According to PBEsol, cubic mercury telluride in F-43m (-0.5% uniaxial strain along [110]) has an energy relative to the unstrained cell of 0.087 meV/atom and a uniaxial stress, positive in tension of -0.171 GPa.

According to PET-OMat-S+D3(BJ) (machine-learned potential), rhombohedral ordered AlP0.5As0.5 in R3m (+0.75% biaxial strain in the (0001) plane) has an energy relative to the unstrained cell of 1.339 meV/atom and a mean in-plane stress, positive in tension of 1.302 GPa.

According to PET-OMat-S (machine-learned potential), B3 zinc oxide (+2.25% shear strain between [001] and [110]) has an energy relative to the unstrained cell of 1.287 meV/atom and a shear stress of 1.458 GPa.

At the PBEsol level, rhombohedral CsK2InCl6 in R3 (+2% biaxial strain in the (0001) plane, other dimensions held) shows an energy relative to the unstrained cell of 3.159 meV/atom and a mean in-plane stress, positive in tension of 0.711 GPa.

According to PBEsol, HZnOF in Pnma (+1.5% shear strain between [100] and [010]) has an energy relative to the unstrained cell of 0.200 meV/atom and a shear stress of 0.455 GPa.

At the LDA level, beta-lead dioxide in P4_2/mnm (+0.5% biaxial strain in the (110) plane) shows an energy relative to the unstrained cell of 0.825 meV/atom and a mean in-plane stress, positive in tension of 1.966 GPa.

According to LDA, rhombohedral CaY2SnO6 in R3 (+1.5% biaxial strain in the (10-10) plane) has an energy relative to the unstrained cell of 3.909 meV/atom and a mean in-plane stress, positive in tension of 3.077 GPa.

At the PET-OMat-S (machine-learned potential) level, cubic V3Fe in Pm-3n (-2.25% biaxial strain in the (001) plane, other dimensions held) shows an energy relative to the unstrained cell of 21.99 meV/atom and a mean in-plane stress, positive in tension of -13.17 GPa.

At the PBEsol+D3 level, indium nitride (+1.5% uniaxial strain along [1-100]) shows an energy relative to the unstrained cell of 1.429 meV/atom and a uniaxial stress, positive in tension of 2.014 GPa.

According to r2SCAN, orthorhombic ordered Sn0.5Ge0.5 in Imm2 (+1.12% shear strain between [010] and [100]) has an energy relative to the unstrained cell of 0.310 meV/atom and a shear stress of 0.308 GPa.

According to PBEsol, orthorhombic titanium diselenide in Pbcn (-2.4% biaxial strain in the (001) plane, other dimensions held) has an energy relative to the unstrained cell of 12.46 meV/atom and a mean in-plane stress, positive in tension of -4.209 GPa.

According to r2SCAN+rVV10, γ-tellurium dioxide in P2_12_12_1 (-3.6% uniaxial strain along [100], other dimensions held) has an energy relative to the unstrained cell of 4.228 meV/atom and a uniaxial stress, positive in tension of -2.519 GPa.